Simulation summary

formula; space group; system; functional; remark; result
alpha-quartz silicon(IV) oxide; P3₂21, no. 154; oxygen interstitial next to carbon substituting for silicon, charge 0, C1 symmetry, local vibrational mode: the highest of 5, in a phonon gap; r2SCAN meta-GGA; its lab check passed, but had no case like this; "harmonic isotopic shift Δν relative to ¹²C on ¹³C labeling of the defect's C atom -20.2 1/cm; harmonic ¹⁶O → ¹⁸O isotope shift for the defect O atom -3.4 1/cm"
monoclinic hafnium(IV) oxide; -; nitrogen interstitial next to the hydrogen interstitial, charge +2, C1 symmetry, local vibrational mode: the highest of 4, mainly a stretch of N-H; r2SCAN meta-GGA; the structure may be metastable in r2SCAN; "Δω_harm (H→D at the defect) -868.4 1/cm; harmonic frequency ratio r = ω(H)/ω(D) for deuterium substitution of the defect's hydrogen 1.365; isotopic shift in harmonic frequency on replacing the defect's ¹⁴N with ¹⁵N -7.5 1/cm"